Relaxed structures from a DFT study of interstitial Li at the perfect screw dislocation in GaP (F-43m)

They can include metastable forms and reference structures, such as a clean host or a free molecule. Learned potentials proposed many of the starting structures, and made any amorphous part.

The defect in the dipole's cell (Ga288LiP288, charge +3), relaxed in r2SCAN:
577
Lattice="20.4179 -18.8984 1.9269 19.8643 18.8984 -1.9277 0 0 15.4207" pbc="T T T"
Ga 28.942 9.846 -0.951
P 13.306 8.981 -0.708
P 26.703 9.104 -0.734
Ga 13.301 6.617 -0.639
Ga 15.53 9.776 -0.569
Ga 22.226 9.87 -0.55
Ga 24.451 13.037 -0.581
P 17.79 5.89 -0.479
P 24.471 5.962 -0.546
Ga 20.007 6.701 -0.467
P 20.003 9.061 -0.509
P 15.532 12.145 -0.531
P 22.223 12.23 -0.492
Ga 17.757 12.947 -0.455
Ga 17.814 3.533 -0.336
P 17.74 15.312 -0.303
Ga 19.958 16.137 -0.289
P 13.639 -0.486 0.049
Ga 15.787 0.367 -0.034
Ga 22.329 0.431 -0.039
Ga 39.225 0.418 0.012
P 19.879 18.492 -0.03
Ga 5.573 0.459 0.094
P 24.709 -3.509 0.402
Ga 13.575 -2.841 0.37
P 5.477 2.805 0.369
Ga 34.605 3.492 0.379
Ga 26.941 -2.74 0.504
P 32.359 2.661 0.519
Ga 7.703 3.55 0.612
Ga 11.349 -6.049 0.735
P 11.394 -3.733 0.66
P 7.699 5.921 0.718
P 29.207 -6.687 0.832
Ga 30.079 6.689 0.841
P 30.079 9.046 0.926
Ga 9.931 6.659 1.038
P 9.934 9.029 0.962
P 9.088 -6.697 1.064
P 27.832 5.974 1.145
Ga 31.421 -5.93 1.163
Ga 27.761 3.641 1.203
Ga 12.172 9.77 1.172
Ga 25.582 9.891 1.23
P 31.367 -3.511 1.253
P 12.235 2.676 1.299
P 14.434 5.855 1.33
P 25.588 12.253 1.302
Ga 6.771 -2.662 1.446
Ga 16.657 6.654 1.426
Ga 23.346 6.74 1.392
P 16.653 9.018 1.375
P 23.353 9.097 1.362
Ga 18.876 9.823 1.42
Ga 14.399 12.91 1.384
P 4.557 -3.499 1.514
P 10.303 -0.554 1.504
P 25.582 2.828 1.519
Ga 14.448 3.491 1.475
P 21.131 5.925 1.47
P 18.869 12.185 1.468
Ga 21.092 12.996 1.459
Ga 33.6 -2.88 1.597
P 18.939 2.743 1.627
Ga 21.144 3.568 1.608
P 21.062 15.354 1.612
P 33.471 -0.462 1.835
Ga 12.44 0.352 1.85
P 23.439 -0.376 1.933
Ga 2.213 0.426 1.921
Ga 19.018 0.391 1.909
Ga 25.596 0.502 1.87
P 16.819 -0.434 1.956
P 6.69 -0.325 2.001
Ga 35.791 0.401 1.967
P 19.232 -16.139 2.188
Ga 21.458 -15.327 2.209
P 21.338 -3.543 2.218
Ga 16.882 -2.79 2.196
P 21.418 -12.972 2.346
P 14.671 -3.604 2.316
Ga 23.549 -2.731 2.267
P 35.726 2.732 2.273
Ga 4.368 3.585 2.308
Ga 16.946 -12.239 2.381
Ga 23.644 -12.173 2.425
P 16.931 -9.88 2.438
Ga 19.159 -9.073 2.397
P 19.146 -6.712 2.353
Ga 14.682 -5.962 2.441
Ga 21.367 -5.905 2.365
P 14.709 -13.048 2.467
P 23.634 -9.809 2.459
P 25.856 -6.645 2.53
Ga 10.197 -2.8 2.497
Ga 12.457 -9.104 2.639
Ga 25.859 -9.014 2.594
P 28.099 -3.493 2.578
P 8.825 2.883 2.625
Ga 31.248 3.502 2.597
P 12.458 -6.753 2.66
Ga 28.094 -5.892 2.714
P 31.216 5.862 2.698
Ga 8.748 0.562 2.899
Ga 28.946 9.856 2.904
P 11.076 5.865 3.03
P 32.592 -6.762 3.082
Ga 7.963 -5.859 3.052
P 28.972 2.865 3.064
Ga 11.077 3.492 3.126
Ga 26.697 6.738 3.119
P 13.295 9.012 3.147
P 26.71 9.094 3.123
P 7.987 -3.486 3.215
Ga 13.303 6.641 3.217
Ga 30.297 -2.845 3.277
P 24.472 5.961 3.314
P 20 9.054 3.346
Ga 15.525 9.788 3.287
Ga 22.222 9.864 3.305
P 15.521 12.154 3.321
Ga 24.446 13.029 3.268
P 17.782 5.879 3.376
Ga 20 6.693 3.389
P 22.22 12.223 3.361
Ga 17.745 12.961 3.4
P 34.811 -3.621 3.456
Ga 3.415 -2.723 3.498
P 15.584 2.701 3.46
Ga 17.801 3.518 3.52
Ga 24.46 3.614 3.458
P 17.717 15.325 3.541
Ga 37.03 -2.793 3.554
P 22.267 2.78 3.555
Ga 19.937 16.145 3.568
P 3.271 -0.378 3.829
P 36.97 -0.436 3.8
Ga 15.626 0.356 3.825
Ga 22.326 0.429 3.829
Ga 39.184 0.399 3.842
Ga 28.683 0.717 3.762
P 19.854 18.5 3.829
P 13.382 -0.46 3.922
P 20.144 -0.407 3.854
P 26.69 -0.372 3.865
Ga 5.453 0.427 3.914
Ga 32.581 0.405 3.954
P 22.568 -16.121 4.116
Ga 18.105 -15.366 4.149
P 18.005 -3.581 4.136
Ga 20.212 -2.762 4.115
Ga 13.523 -2.809 4.223
P 5.489 2.796 4.225
P 18.066 -13.011 4.29
Ga 20.296 -12.203 4.282
P 20.279 -9.843 4.327
P 22.491 -6.678 4.319
Ga 18.027 -5.94 4.275
P 24.675 -3.513 4.264
Ga 34.614 3.523 4.272
P 24.759 -12.955 4.359
Ga 13.594 -12.263 4.443
Ga 15.814 -9.105 4.382
Ga 22.506 -9.042 4.371
P 15.807 -6.749 4.353
Ga 24.714 -5.884 4.418
Ga 26.893 -2.742 4.391
P 30.47 -0.58 4.407
P 32.387 2.711 4.438
Ga 26.985 -12.176 4.535
P 13.587 -9.911 4.517
P 26.981 -9.815 4.544
P 11.277 -3.51 4.495
Ga 7.692 3.668 4.508
Ga 11.298 -5.902 4.583
P 7.683 5.998 4.587
P 29.224 -6.712 4.693
Ga 30.077 6.678 4.697
Ga 29.217 -9.081 4.767
P 9.939 9.039 4.82
P 30.077 9.037 4.775
P 9.079 -6.677 4.924
Ga 9.936 6.672 4.892
Ga 31.483 -6.072 5.009
P 27.838 5.936 5.01
P 31.53 -3.74 5.098
Ga 27.79 3.591 5.145
Ga 12.175 9.774 5.058
Ga 25.573 9.89 5.079
P 12.223 2.628 5.184
P 14.428 5.837 5.182
P 16.651 9.013 5.226
P 23.348 9.092 5.217
P 25.573 12.246 5.157
Ga 14.404 12.918 5.247
Ga 6.789 -2.698 5.274
Ga 14.441 3.467 5.338
P 21.128 5.923 5.324
Ga 16.651 6.647 5.281
Ga 23.342 6.737 5.251
Ga 18.874 9.824 5.272
P 18.87 12.188 5.316
Ga 21.095 13.001 5.31
P 4.562 -3.513 5.362
Ga 33.716 -2.846 5.395
P 25.584 2.805 5.386
Ga 8.719 0.519 5.512
P 18.936 2.742 5.479
Ga 21.141 3.567 5.465
P 21.069 15.362 5.457
P 33.793 -0.485 5.705
Ga 19.008 0.388 5.733
P 6.579 -0.375 5.789
P 16.817 -0.441 5.752
P 23.416 -0.38 5.801
Ga 2.202 0.425 5.804
Ga 35.946 0.38 5.787
Ga 25.584 0.469 5.766
Ga 12.352 0.316 5.918
P 19.227 -16.152 6.04
Ga 16.873 -2.795 6.036
Ga 21.449 -15.338 6.06
P 14.664 -3.613 6.139
P 21.328 -3.546 6.082
Ga 23.534 -2.731 6.137
P 35.763 2.715 6.127
Ga 4.364 3.584 6.147
P 21.417 -12.981 6.199
Ga 16.949 -12.229 6.243
P 19.144 -6.711 6.214
Ga 21.364 -5.907 6.226
P 14.718 -13.026 6.341
Ga 23.642 -12.179 6.281
P 16.933 -9.873 6.299
P 23.628 -9.819 6.313
Ga 19.159 -9.07 6.256
Ga 14.678 -5.97 6.281
Ga 25.856 -9.039 6.445
P 25.846 -6.673 6.38
P 28.087 -3.543 6.406
P 8.821 2.757 6.415
Ga 12.452 -9.11 6.461
P 12.45 -6.754 6.455
Ga 31.174 3.522 6.497
Ga 28.076 -5.916 6.557
Ga 10.197 -2.894 6.564
P 31.205 5.88 6.568
P 30.466 -0.622 6.666
Ga 28.94 9.844 6.757
Ga 7.942 -5.873 6.917
Ga 30.339 -2.954 6.931
P 10.291 -0.572 6.909
P 11.063 5.859 6.88
P 32.595 -6.76 6.993
P 28.958 2.745 7.004
Ga 11.038 3.491 6.956
Ga 26.685 6.754 6.96
P 13.307 8.979 7.001
P 26.701 9.101 6.966
P 7.947 -3.513 7.1
Ga 13.302 6.617 7.07
Ga 15.53 9.779 7.141
Ga 24.448 13.04 7.125
P 17.789 5.889 7.232
P 24.469 5.954 7.166
Ga 20.005 6.701 7.244
P 20.002 9.061 7.2
Ga 22.224 9.873 7.159
P 15.532 12.144 7.173
P 22.22 12.233 7.216
P 34.815 -3.616 7.321
Ga 3.424 -2.712 7.345
P 15.608 2.708 7.322
Ga 24.466 3.602 7.321
Ga 17.752 12.954 7.254
Ga 37.028 -2.793 7.421
P 22.262 2.779 7.412
Ga 17.813 3.532 7.376
P 17.735 15.317 7.393
Ga 19.95 16.141 7.419
Ga 32.53 0.334 7.559
P 3.35 -0.364 7.686
P 20.1 -0.403 7.712
P 26.704 -0.381 7.702
P 36.98 -0.438 7.697
Ga 15.788 0.366 7.676
Ga 22.29 0.428 7.686
Ga 39.177 0.396 7.721
P 19.88 18.495 7.671
P 13.64 -0.487 7.759
Ga 5.57 0.459 7.803
P 22.562 -16.119 7.972
Ga 18.115 -15.358 8.004
P 17.984 -3.575 7.991
Ga 20.193 -2.758 7.971
Ga 28.837 0.521 7.953
P 18.076 -13.006 8.145
Ga 20.301 -12.201 8.135
Ga 18.016 -5.935 8.131
P 24.688 -3.524 8.112
Ga 13.575 -2.841 8.08
P 5.477 2.805 8.079
Ga 34.597 3.491 8.101
P 24.761 -12.954 8.217
P 20.283 -9.843 8.181
Ga 15.805 -9.097 8.24
Ga 22.507 -9.043 8.226
P 15.794 -6.738 8.21
P 22.493 -6.682 8.174
Ga 26.902 -2.714 8.211
Ga 13.581 -12.239 8.306
Ga 24.716 -5.887 8.268
P 32.371 2.643 8.254
Ga 7.702 3.549 8.322
Ga 26.981 -12.157 8.419
P 13.57 -9.878 8.375
P 26.982 -9.8 8.413
Ga 11.349 -6.05 8.444
P 11.393 -3.734 8.369
P 7.7 5.921 8.428
P 29.221 -6.694 8.546
Ga 29.223 -9.069 8.626
Ga 30.072 6.705 8.554
P 30.08 9.059 8.637
Ga 9.931 6.657 8.748
P 9.936 9.027 8.673
P 9.087 -6.698 8.771
Ga 31.445 -5.95 8.875
Ga 27.812 3.678 8.918
P 27.823 6.005 8.853
Ga 12.177 9.761 8.886
Ga 25.579 9.899 8.931
P 31.442 -3.556 8.967
P 12.235 2.677 9.01
P 14.434 5.856 9.042
P 25.587 12.259 9.006
Ga 16.657 6.655 9.137
Ga 23.346 6.743 9.1
P 16.653 9.018 9.085
P 23.352 9.099 9.069
Ga 18.876 9.823 9.129
Ga 14.403 12.915 9.085
P 4.555 -3.497 9.221
Ga 33.678 -2.823 9.233
Ga 6.77 -2.661 9.155
P 10.304 -0.553 9.213
P 25.618 2.804 9.229
Ga 14.448 3.492 9.186
P 21.13 5.926 9.179
P 18.869 12.185 9.175
Ga 21.092 12.997 9.169
P 18.937 2.744 9.34
Ga 21.142 3.569 9.321
P 21.061 15.355 9.319
P 33.578 -0.463 9.515
P 23.406 -0.378 9.646
Ga 2.21 0.426 9.629
Ga 12.441 0.352 9.56
Ga 19.012 0.393 9.629
Ga 25.577 0.441 9.571
Ga 35.815 0.375 9.616
P 16.815 -0.433 9.672
P 6.689 -0.324 9.711
P 19.235 -16.15 9.897
Ga 21.452 -15.331 9.919
P 21.327 -3.547 9.928
Ga 16.881 -2.789 9.909
P 14.67 -3.602 10.028
Ga 23.533 -2.728 9.973
P 35.746 2.717 9.974
Ga 4.369 3.586 10.018
P 21.418 -12.974 10.056
Ga 16.944 -12.238 10.093
Ga 23.642 -12.174 10.135
P 16.931 -9.879 10.149
Ga 19.157 -9.074 10.107
P 19.143 -6.714 10.064
Ga 21.362 -5.907 10.075
P 14.713 -13.047 10.182
P 23.634 -9.81 10.168
P 25.859 -6.647 10.236
Ga 14.682 -5.959 10.152
Ga 10.198 -2.799 10.206
Ga 25.859 -9.013 10.303
P 28.119 -3.494 10.256
P 8.825 2.883 10.336
Ga 31.218 3.533 10.295
Ga 12.457 -9.098 10.351
P 12.459 -6.747 10.371
Ga 28.094 -5.88 10.412
P 31.224 5.889 10.408
Ga 28.874 0.584 10.54
Ga 8.747 0.562 10.608
Ga 28.946 9.87 10.612
P 11.077 5.866 10.741
P 32.602 -6.775 10.799
Ga 7.963 -5.856 10.759
P 28.967 2.902 10.795
Ga 11.077 3.492 10.837
Ga 26.688 6.775 10.814
P 26.705 9.122 10.829
P 7.987 -3.483 10.924
Ga 30.337 -2.848 10.925
Ga 13.304 6.64 10.931
P 13.296 9.01 10.863
P 24.475 5.965 11.018
Ga 15.526 9.786 10.997
Ga 22.224 9.865 11.014
P 15.523 12.156 11.026
Ga 24.449 13.028 10.978
P 34.822 -3.615 11.14
Ga 24.474 3.612 11.132
P 17.783 5.88 11.087
Ga 20.001 6.695 11.098
P 20.001 9.055 11.055
P 22.221 12.224 11.07
Ga 17.751 12.953 11.111
Ga 3.414 -2.723 11.207
P 15.583 2.703 11.172
Ga 17.8 3.519 11.231
P 17.726 15.32 11.243
Ga 37.035 -2.794 11.257
P 22.275 2.785 11.264
Ga 19.946 16.143 11.28
P 3.271 -0.377 11.537
P 36.983 -0.433 11.487
P 26.844 -0.317 11.491
Ga 15.625 0.358 11.54
Ga 22.329 0.434 11.542
Ga 32.602 0.399 11.515
Ga 39.193 0.401 11.544
P 19.858 18.5 11.535
P 13.381 -0.458 11.635
P 20.148 -0.403 11.574
Ga 5.453 0.428 11.624
P 22.57 -16.12 11.824
P 18.008 -3.577 11.849
Ga 20.216 -2.758 11.828
P 30.496 -0.572 11.827
Ga 18.108 -15.365 11.851
Ga 13.524 -2.806 11.935
P 5.489 2.797 11.935
P 18.072 -13.009 11.999
Ga 20.299 -12.199 11.991
P 20.283 -9.839 12.036
P 22.497 -6.672 12.026
Ga 18.03 -5.935 11.986
P 24.691 -3.502 11.955
Ga 26.895 -2.669 12.021
Ga 34.626 3.524 11.952
P 24.76 -12.954 12.069
Ga 15.818 -9.098 12.092
Ga 22.509 -9.037 12.079
P 15.811 -6.742 12.064
Ga 24.72 -5.872 12.118
P 32.404 2.701 12.103
Ga 13.598 -12.248 12.15
Ga 26.985 -12.174 12.245
P 13.593 -9.898 12.228
P 11.278 -3.505 12.206
Ga 7.693 3.669 12.218
P 26.981 -9.814 12.253
Ga 11.3 -5.896 12.294
P 7.683 6 12.297
P 29.223 -6.709 12.396
Ga 30.078 6.705 12.391
Ga 29.217 -9.077 12.475
P 9.936 9.043 12.53
P 30.081 9.059 12.484
P 9.079 -6.666 12.634
Ga 9.936 6.674 12.602
Ga 31.482 -6.076 12.714
Ga 27.789 3.668 12.729
P 27.83 6 12.705
P 31.522 -3.746 12.789
Ga 12.172 9.774 12.772
Ga 25.574 9.893 12.793
P 12.222 2.629 12.895
P 14.429 5.838 12.895
P 16.652 9.014 12.937
P 23.349 9.094 12.927
P 25.574 12.248 12.871
Ga 6.79 -2.698 12.984
Ga 14.44 3.467 13.05
P 21.13 5.926 13.034
Ga 16.652 6.647 12.992
Ga 23.344 6.739 12.952
Ga 18.877 9.821 12.983
P 18.874 12.186 13.028
Ga 14.401 12.875 12.958
Ga 21.1 12.998 13.021
P 4.563 -3.513 13.071
Ga 33.704 -2.867 13.065
P 25.606 2.837 13.075
Ga 8.719 0.519 13.222
P 18.939 2.744 13.189
Ga 21.143 3.57 13.167
P 21.074 15.36 13.17
P 33.767 -0.453 13.347
Ga 19.013 0.391 13.448
Ga 35.972 0.413 13.447
Ga 25.658 0.494 13.351
P 6.579 -0.374 13.499
P 16.821 -0.438 13.466
P 23.481 -0.366 13.496
Ga 2.209 0.426 13.515
Ga 12.35 0.317 13.63
P 19.235 -16.149 13.745
Ga 16.877 -2.791 13.748
Ga 21.454 -15.335 13.769
P 21.349 -3.535 13.79
Ga 23.562 -2.721 13.832
P 35.77 2.73 13.824
P 21.42 -12.977 13.909
Ga 16.955 -12.224 13.948
P 19.153 -6.704 13.924
Ga 21.374 -5.898 13.933
P 14.667 -3.608 13.851
Ga 4.366 3.585 13.858
P 14.725 -13.024 14.043
Ga 23.644 -12.176 13.99
P 16.939 -9.867 14.008
P 23.63 -9.815 14.022
Ga 19.165 -9.064 13.964
Ga 14.682 -5.964 13.992
P 25.846 -6.667 14.084
P 28.069 -3.532 14.077
P 30.454 -0.596 14.084
P 8.82 2.757 14.125
Ga 31.24 3.545 14.126
Ga 12.457 -9.097 14.169
Ga 25.857 -9.034 14.152
P 12.454 -6.744 14.165
Ga 28.075 -5.907 14.255
Ga 10.197 -2.893 14.275
P 31.211 5.895 14.259
Ga 7.943 -5.87 14.63
Ga 30.299 -2.927 14.578
P 10.289 -0.57 14.621
P 28.955 2.908 14.632
P 11.063 5.861 14.591
P 32.582 -6.754 14.71
Ga 28.638 0.657 14.742
Ga 11.037 3.492 14.666
Ga 26.689 6.757 14.673
P 7.948 -3.511 14.812
P 34.795 -3.631 15.045
P 15.609 2.708 15.032
Ga 24.459 3.614 14.995
Ga 37.069 -2.825 15.132
Ga 3.429 -2.714 15.057
P 22.266 2.782 15.116
Ga 32.457 0.381 15.217
Li 34.786 -1.227 15.335
P 3.352 -0.366 15.399
P 20.129 -0.398 15.418
P 26.741 -0.378 15.439
P 37.001 -0.417 15.411
P 22.564 -16.118 15.683
Ga 18.127 -15.349 15.704
P 17.995 -3.57 15.701
Ga 20.207 -2.754 15.678
Ga 20.306 -12.196 15.844
Ga 18.022 -5.931 15.84
P 18.08 -13 15.853
P 24.761 -12.953 15.927
P 20.288 -9.838 15.891
Ga 15.81 -9.092 15.948
Ga 22.513 -9.037 15.936
P 15.799 -6.734 15.92
P 22.502 -6.673 15.884
Ga 13.59 -12.23 16.005
Ga 24.727 -5.88 15.977
Ga 26.982 -12.156 16.13
P 13.574 -9.872 16.082
P 26.98 -9.797 16.122
Ga 29.22 -9.066 16.337
